Simulation summary

At the r2SCAN level, CoNi<sub>7</sub> (Fm-3m, No. 225) shows a ΔH<sub>f</sub> of 0.00 eV/atom.
At the r2SCAN level, Ta9Zn2 (P-1) shows a ΔH<sub>f</sub> of 0.03 eV/atom.